DFT results

When Sc3WRu4 (R-3m) is calculated with r2SCAN meta-GGA (remark: metallic, and in good metals electrons carry most of the heat), the B/G ratio is 1.98, the P-wave velocity VP is 5.83 km/s, the transverse sound velocity is 3.20 km/s, the average acoustic velocity is 3.57 km/s, the θD is 423 K and the κ_min is 1.1 W m⁻¹ K⁻¹.